IrPd3As8 (space group R-3), (0001) surface, 3.5 Å film by r²SCAN (remark: doubtful: the cells may differ in a second way, such as a distortion that only some of them made, so their differences needn't come from the stated change) → E_surf 0.8 J m⁻²
Ca14Mg4SN11 (space group P1) by HSE → calculated largest gap near EF 1.145 eV, calculated energy separation between the highest filled and lowest empty states 0.573 eV, highest spin moment of any atom 0.046 Bohr magnetons
SnPb6GeSe8 (space group Cm) by r2SCAN+rVV10 → electron band mass 0.24 m0
SrPb2Te3(11-20) (space group P-3m1), film thickness 11.5 Å by HSE → CBM depth below vacuum 3.3 eV
Hf2VN3 (space group P-3m1), W substituting for V, 1 in 4 by PBEsol+DMFT → largest lasting magnetic moment of any d shell in the paramagnetic regime 1.855 Bohr magnetons, largest instantaneous d-shell moment m_inst 2.365 Bohr magnetons
MgZn2S3 (space group P31m), neutral V_S (next to 1 Mg and 3 Zn), calculated in a cell of 36 atoms by HSE → calculated largest gap near EF 2.954 eV, calculated energy separation between the highest filled and lowest empty states 2.954 eV
NpPt(010) (space group Cmcm), film thickness 10.3 Å by GGA-PBEsol → density of states within about 0.2 eV of the Fermi energy 4.060 states/eV per atom, spin polarization around the Fermi energy 84.61 %, highest spin moment of any atom 3.650 Bohr magnetons
Ba2NH (barium nitride hydride) (space group R3m), P_N, site fraction 1/7 by r²SCAN (remark: doubtful) → ΔE_sub -0.5 eV
Pt5Cu4(100) (space group I4/mmm), film thickness 12.1 Å by r2SCAN+SOC → E_vac − EF 4.9 eV
CuO (cupric oxide) (space group I4/m), Al_Cu, site fraction 1/16 by r²SCAN → ΔE_sub -5.2 eV
Co4CuAgSn8 (space group C2/m) by vdW-DF2 → density of states within about 0.4 eV of the Fermi energy 0.616 states/eV per atom
Cs2CdGeSO3 (space group P1) by GGA-PBEsol → atomic volume 22 A^3/atom
Sn2Si6C2Ge5P (space group Cm), two widely spaced dopants by HSE → density of states within about 0.4 eV of the Fermi energy 0.130 states/eV per atom
Fr2RuF6 (space group P-3m1) by r²SCAN (remark: doubtful: the run may have ended in a false, metastable or unconverged electronic or spin state) → density of states within about 0.4 eV of the Fermi energy 0.343 states/eV per atom
NbPtS4 (space group P-3m1), Cl_S (next to 3 Nb), site fraction 1/16 by LDA (remark: doubtful: it includes the strain energy of another functional's geometry) → ΔE_sub -0.7 eV
SrSi2 (strontium disilicide) (space group R-3m), neutral H_i, calculated in a cell of 24 atoms by r2SCAN+SOC → density of states within about 0.4 eV of the Fermi energy 0.204 states/eV per atom
CaLaY2Ru (space group P4/mmm), neutral V_Y (site 1 of 2), calculated in a cell of 30 atoms by HSE → density of states within about 0.4 eV of the Fermi energy 0.775 states/eV per atom
Pd5Ag2(001) (space group C2/c), film thickness 10.7 Å by r2SCAN-L → density of states within about 0.2 eV of the Fermi energy 1.541 states/eV per atom
BaMg2N2O8 (space group P-3) by GGA-PBEsol → formation energy -1.4 eV per atom
CaSnTeO6 (space group P312) by GGA-PBEsol → minimum optical phonon frequency ω_min at the Γ point (imaginary modes negative) 122.7 cm-1
ZrPdAs (space group P63/mmc), Zn_Pd, site fraction 1/12 by HSE (remark: doubtful: it includes the strain energy of another functional's geometry) → ΔE_sub 1.8 eV
Cd5HgSe4Te2 (space group Cm) by WC → calculated energy separation between the highest filled and lowest empty states 0.000 eV
RuCo2Al3(110) (space group P4/mmm), film thickness 4.1 Å by GGA-PBEsol → calculated electronic band gap 0.0 eV
FePd3Cu (space group Cmcm) by r²SCAN → density of states within about 0.2 eV of the Fermi energy 0.445 states/eV per atom, spin polarization around the Fermi energy -42.01 %, highest spin moment of any atom 3.385 Bohr magnetons
Y2Cu3Si (space group Fmmm), neutral V_Si, calculated in a cell of 36 atoms by r²SCAN → density of states within about 0.4 eV of the Fermi energy 0.585 states/eV per atom
Pd3Al (space group I4/mcm) by r²SCAN → cell parameter a 5.366 angstrom, c-axis lattice parameter 8.087 angstrom
K2Ag2ZrTe4 (space group C222) by r²SCAN → cell parameter a 6.470 angstrom, lattice constant b 14.75 angstrom, c-axis lattice parameter 6.460 angstrom
V4Co5(100) (space group I4/mmm), film thickness 7.6 Å by r²SCAN → density of states within about 0.2 eV of the Fermi energy 1.099 states/eV per atom
TiCoNi4Al4 (space group Cm), (010) surface, 6.1 Å film by HSE → density of states within about 0.2 eV of the Fermi energy 0.420 states/eV per atom
CuBiO3 (space group Pnma), (100) surface, 6.6 Å film by GGA-PBEsol → density of states within about 0.2 eV of the Fermi energy 0.562 states/eV per atom
HfZrW2C4 (space group C2/m), (010) surface, 7.9 Å film by r²SCAN → average nearest-neighbor distance 2.109 angstrom, distance between the top and bottom atomic planes of the slab 6.406 angstrom, shortest nearest-neighbor distance 1.998 angstrom
Ti5PdSb2 (space group I4/mcm), (100) surface, 10.4 Å film by r²SCAN → average nearest-neighbor distance 2.684 angstrom, distance between the top and bottom atomic planes of the slab 9.001 angstrom, shortest nearest-neighbor distance 2.597 angstrom